First-principles data

optB88-vdW//rev-vdW-DF2 predicts that the elementary step *HCOOH → *CHOH + *O on Rh(211) in the presence of 1.7 adsorbed MeCp per nm² (surface cell area 1.78 nm²) (remark: the same calculation in rev-vdW-DF2 missed its lab check on clean surfaces' barriers; the layer has a lower arrangement that the search missed; any barrier to entering the layer is left out) has a transition-state energy referenced to the vapour-phase reactant of -0.23 eV.
rev-vdW-DF2 predicts that the reaction H2* → 2 H* on Al-terminated γ-TiAl(110) precovered with 7.3 I per nm² (surface cell area 1.37 nm²) (remark: this method missed its lab check on clean surfaces' barriers; the surface itself rearranges; counts from the reactant's rearranged layer; the search may have missed a lower arrangement of the layer; may include a further rebuilding of the surface; the saddle is mainly another motion than the bond's breaking) has a transition-state energy referenced to the vapour-phase reactant of 0.77 eV.
optB88-vdW//rev-vdW-DF2 gives CH₃CH₂I* → C₂H₅* + I* on EtCp-precovered Mo(110) (2.3 EtCp/nm²) (surface cell area 1.75 nm²) (remark: the same calculation in rev-vdW-DF2 missed its lab check on clean surfaces' barriers; the barrier may be too high, as the path starts above the reactants' lowest state; the barrier may be too low, as DFT didn't follow the whole path; any barrier to entering the layer is left out) a transition-state energy referenced to the vapour-phase reactant of -0.47 eV.
optB88-vdW//rev-vdW-DF2 predicts that the reaction Si2Cl6* → 2 SiCl3* on Ni/Si-terminated NiSi(111) precovered with 7.8 Ni per nm² (surface cell area 1.16 nm²) (remark: the same calculation in rev-vdW-DF2 missed its lab check on clean surfaces' barriers; the path may rise further; only an estimate, as no saddle converged; the top lies below the separated reactants or products) has a transition-state energy referenced to the vapour-phase reactant of -1.23 eV.
r2SCAN+rVV10//rev-vdW-DF2 predicts that the dissociation of adsorbed Co(CH₂CHCH₂)(CO)₃ into adsorbed Co(CO)₃ and CH₂CHCH₂ on Si-terminated CoSi₂(111) with 8.1 preadsorbed H atoms per nm² (surface cell area 1.49 nm²) (remark: the same calculation in rev-vdW-DF2 missed its lab check on clean surfaces' barriers; the layer has a lower arrangement that the search missed; a lower path may have been missed; any barrier to entering the layer is left out) has a transition-state energy referenced to the vapour-phase reactant of -0.67 eV.
r2SCAN+rVV10//rev-vdW-DF2 gives the reaction Ir(EtCp)(chd)* → Ir(cyclo[C(CHCH3)CHCHCHCH])(chd)* + H* on Ir(211) precovered with 7.7 NH per nm² (1.82 nm² cell, chd: 1,3-cyclohexadiene) (remark: the same calculation in rev-vdW-DF2 missed its lab check on clean surfaces' barriers) a transition-state energy referenced to the vapour-phase reactant of -1.66 eV.
rev-vdW-DF2 gives the reaction Ru(CO)5* → Ru(CO)4* + CO* on Ru(0001) precovered with 5.0 O per nm² (1.59 nm² cell) (remark: this method missed its lab check on clean surfaces' barriers) a transition-state energy referenced to the vapour-phase reactant of -3.66 eV and a coverage-induced shift of the transition-state energy from its clean-surface value, both relative to the gas phase of 0.85 eV.
optB88-vdW//rev-vdW-DF2 predicts that the reaction SiH₃Cl* → SiH₃* + Cl* on Si-terminated TaSi₂(10-12) precovered with 3.9 N(CH₃)₂ per nm² (surface cell area 1.53 nm²) (remark: the same calculation in rev-vdW-DF2 missed its lab check on clean surfaces' barriers; the layer rearranges into a higher form than its reference, and a lower one may exist) has a transition-state energy referenced to the vapour-phase reactant of 0.69 eV.